Simulation summary

PBE+D4 predicts that magnesite (MgCO3) (R-3c) (-1% biaxial strain in the (0001) plane) has an electron band mass of 1.15 m_e.

GGA-PBEsol gives YAlN2 (P3m1) (+3% biaxial strain in the (0001) plane) an electron band mass of 0.23 m_e.

GGA-PBEsol gives B2 KI an electron band mass of 0.28 m_e. When KI (rock salt, Fm-3m) is measured, the electron mass is 0.54 m_e (polaron mass).

r²SCAN predicts that sphalerite-type CdTe (at 4 GPa) has an electron band mass of 0.10 m_e. In the lab, CdTe (zincblende, F-43m) at ambient pressure shows an electron mass of 0.1 m_e.

GGA-PBEsol gives SrMoSe4 (I4_1/a) (remark: doubtful: the gap is so narrow that the bands may be inverted) an electron band mass of 0.75 m_e.

GFN1-xTB (tight binding) gives 3C-SiC (F-43m) (-2% uniaxial strain along [001]) (remark: doubtful: the result may have an error that comes from the set-up or the analysis) an electron band mass of 0.44 m_e. When unstrained SiC (zincblende, F-43m) is measured, the electron mass is 0.31 m_e.

PBE+D2 gives Ga2AlPSb2 (I-4m2) an electron band mass of 0.18 m_e.

LAK predicts that SnGe4Si (I-4m2) has an electron band mass of 0.05 m_e.